Computed values

* tetragonal BaLuCuFeO5 (#99), (103) facet, O-terminated, with Cu, a half-occupied layer of O and LuO beneath, from the bulk band edges: DFT-HSE06 EA 3.7 eV
* Ag2Te4O11 (P-1), (001) surface, ending in Ag over half a plane of Te and O, from the bulk band edges: DFT-HSE06 EA 2.8 eV
* monoclinic Cs2GeSe4 (#12), (11-1) facet, Cs-terminated, with Se beneath, from the bulk band edges: r2SCAN+rVV10 EA 2.3 eV
* Mg30CdZnO32 (P4/mmm), (100) surface, ending in Mg8O8 over Mg8O8 and Mg8O8, from the bulk band edges: DFT-HSE06 EA 0.1 eV
* syngenite (K2Ca(SO4)2·H2O), (011) facet, terminated by H (out of H2O), with O, OH (out of H2O) and O beneath, from the bulk band edges: DFT-HSE06 EA -0.1 eV
* alpha-B, (0001) facet, B-terminated, with B and B beneath, from the bulk band edges: DFT-r2SCAN EA 4.2 eV
* hexagonal SrCuAs (#194), (0001) facet, terminated by a half-occupied layer of Sr, with CuAs beneath, from the bulk band edges: DFT-HSE06 (remark: The ionisation energy lies outside the usual range, so it may be wrong) EA 1.0 eV
* cubic Sr2ZrSnO6 (#225), (210) facet, terminated by a half-occupied layer of Sr2O2, with ZrSnO4 beneath, from the bulk band edges: DFT-HSE06 EA -0.3 eV